Formula  Symmetry  Theory  Result
ordered Zr<sub>0.5</sub>Ti<sub>0.5</sub>PdCuIn  #115  hybrid DFT (HSE06)  volume per atom 16 Å3/atom
CuHg2AlS4  I-4  PET-MAD-S 1.6 (machine-learned potential)  lowest optical-branch frequency at the BZ center (negative for an imaginary mode) 34.35 1/cm; isotropic average of the lattice thermal conductivity tensor at 300 K 0.607 W/mK; lattice thermal conductivity perpendicular to the c axis at 300 K 0.633 W/mK; c-axis phonon thermal conductivity κ<sub>ph</sub> at T = 300 K 0.555 W/mK; mean κ<sub>lat</sub> of the monoisotopic crystal at T = 300 K 0.608 W/mK
ordered Hf<sub>0.5</sub>Ti<sub>0.5</sub>Pd<sub>2</sub>Al  #187  PET-OMat-S (machine-learned potential)  modulus of rigidity (Hill average) 46.80 GPa; Young's modulus (Voigt–Reuss–Hill average) 126.9 GPa; C11 224.7 GPa; C12 119.6 GPa; C13 95.97 GPa; C33 250.6 GPa
Cd<sub>2</sub>HgS<sub>2</sub>Te  #8  DFT (LDA)  computed E<sub>gap</sub> 0.0 eV